Formula, Symmetry, System, Theory, Remark, Result, experiment
LiMgSb, "P4/nmm, #129", -, optB88-vdW, -, bulk modulus 39 GPa, -
IrCo, R-3m, +0.8% uniaxial strain along [11-20], AM05, not the ground state, "density of states within about 0.2 eV of the Fermi level 1.383 states/eV per atom; mean Fermi velocity 3.976 10⁵ m/s; spin polarisation near the Fermi level -6.15 %; largest spin moment on one atom 1.311 μB; energy relative to the unstrained cell 1.191 meV/atom; uniaxial stress, positive in tension 3.852 GPa", -
Mo2Se3Te, P3m1, "-1.5% uniaxial strain along [11-20], other dimensions held", PBE+D3(BJ), without LO-TO splitting, highest zone-center phonon frequency 345 cm-1, -
palladium (Pd), -, -, DFT (r2SCAN), -, density of states within about 0.2 eV of the Fermi level 2.078 states/eV per atom; mean Fermi velocity 2.878 10⁵ m/s; melting point 1528 K, melting point 1825 K (99.99% purity)